compound; symmetry; system; method; remark; E_surf [J/m^2]
Mn2CoSn3 (001) surface; Cmmm, #65; -; r2SCAN; -; 0.86
Sc4SiTe3 (010) surface; P2/c, #13; -; r²SCAN+rVV10; -; 0.80
B1 LiCl (100) surface; -; -; r2SCAN; -; 0.19
Ca5P8 (131) surface; C2/m, #12; -; r2SCAN; -; 0.64
Ga4SnSb2S (102) surface; I-42m, #121; -; r²SCAN+rVV10; -; 0.67
Zr3PdC; Cmcm; (011) surface; r2SCAN; -; 1.79
CsMg4P3; P4/mmm; (001) surface; r2SCAN; may be polar; 0.70
BaTiO3; Amm2; (031) surface; r2SCAN; -; 1.19
ScRhGe; P-62m; (11-21) surface; r2SCAN; -; 1.60
cubic La2O3 (111) surface; -; -; r2SCAN; -; 0.75
Cu3Mg2SbO6 (10-10) surface; R-3c, #167; -; r2SCAN; -; 1.22
In2Si2O7; P21/c; (011) surface; r2SCAN; -; 1.20
Hg8Bi; P-1; (110) surface; r²SCAN+rVV10; -; 0.49
Hf2Ta2Al3 (11-23) surface; P6/mmm, #191; -; r2SCAN; -; 2.44
HfZr7 (0001) surface; P-6m2, #187; -; r2SCAN; -; 1.78
MnPtAl (10-13) surface; P6_3/mmc, #194; -; r2SCAN; -; 1.55